First-principles data

compound & space group & system & functional & remark & result \\
\hline
β-Si3N4(0001) with 6.0 NH2 and 6.0 NH per nm² & - & etch step (*N)2(*NH)Zr(NH2) + HF(g) → (*N)2(*NH)ZrF + NH3(g) (HF replacing NH2; Zr in place of the reacting Si atom; the site also has a dative bond to *NH), 1.50 nm² cell & rev-vdW-DF2//r2SCAN+rVV10 & r2SCAN+rVV10 missed its lab check on barriers; a barrierless path may exist; a higher saddle may lie on the way; the saddle covers only a later part of the step; the saddle may be that of another motion & activation energy relative to the start of the reaction path 0.28 eV; ΔE$_{TS}$ vs. isolated reactants -1.59 eV; overall reaction barrier, taken as the greatest climb from any state to a later one on the energy profile including desorption 0.50 eV \\
Si(100)-(2×1), with one H on each dimer atom & - & etch step (*Si)2SiF2 + F2(g) → (*Si)SiF3 + *SiF (F2 breaking the Si-Si back bond; once the site has reacted with 1 HF), 1.18 nm² cell & ωB97M-V//r2SCAN+rVV10 & not checked against measurements & energy of reaction, separated reactants to product -8.01 eV \\
on Mo(110), the step Mo(CH$_3$C(CH$_2$)(CH$_3$)N)(a) → Mo(a) + CH$_3$C(CH$_2$)(CH$_3$)N(a) & - & - & rev-vdW-DF2 & this method puts whole depositions too far uphill & energy of reaction with all species adsorbed separately -0.18 eV \\
indium gallium zinc oxide (ZnInGaO$_4$) & #160 & Sb atom occupying a Ga lattice site, ordered structure, neutral defects, concentration 1 × 10²⁰ cm⁻³, directionally averaged & PBEsol (partly with r2SCAN force constants) + T-matrix and Boltzmann transport & the same calculation in r2SCAN missed its lab check; the real, disordered material conducts heat much less well; probably a little high, from the phonon mesh & drop in κ$_{lat}$ at T = 300 K 32 %; defect contribution to the thermal resistivity at 300 K 20 m K/kW \\
organosilicate glass (SiCOH) with CH2 as a quarter of its bridges (modelled as Si32C16O48H32) & - & reaction Si-C + HF → Si-F + H-C of one molecule with one Si-C bond, at one 1.86 Å bond picked as typical, with the attacked Si bonded to 2 O and 2 C, and the leaving C to 2 H and 2 Si at angles of 107°, 110° and 115° to the bond & r2SCAN+rVV10 & this method missed its lab check on reaction energies; the glass is a bond-switching model & reaction energy relative to the gas-phase molecule and the pristine glass (negative = exothermic) -0.61 eV \\
the gas-phase reaction GeCl4(OH2) → GeCl4 + H2O & - & - & PBE0-D3(BJ) & a ligand is only loosely held & reactant Ge-O distance to the leaving group 3.357 angstrom; summed Wiberg-Mayer bond order to the departing ligand 0.00; q$_{Bader}$(LG), reactant (LG = leaving group) 0.00 e; electronic dissociation energy to frozen fragments 12 kJ/mol \\
tungsten (W) & - & vacancy-assisted diffusion of substitutional Cu on W sites, path: the lowest for long-range travel & r²SCAN & the same calculation in PBEsol missed its lab check & ΔP$_{min}$, lowest principal value of the transition-state elastic dipole tensor less the orientational average of the ground-state one (P > 0 for expansion) -5.0 eV; intermediate principal value of the saddle-point elastic dipole tensor relative to the orientation-averaged ground state (positive = expansive) 2.5 eV; largest principal value of the saddle-point elastic dipole tensor relative to the orientationally averaged ground-state dipole tensor (positive for lattice expansion) 3.2 eV \\
HfO$_2$ in the tetragonal P42/nmc phase with 6.25% silicon substitution on the cation sublattice & - & 0% biaxial strain relative to the polar phase's (111) plane, lowest-energy orientation for this phase, one Hf$_{30}$Si$_2$O$_{64}$ SQS cell & HSE06 on r2SCAN+rVV10 geometries & the same calculation in r2SCAN+rVV10 missed its lab check; the tetragonal cell is distorted, and is tetragonal only on average & film energy relative to the polar orthorhombic phase (Pca2_1) film -18.9 meV per formula unit \\